TlF-I (space group P4/nmm) by HSE06 hybrid DFT -> mean hole mass within the layers in HSE06 1.48 mₑ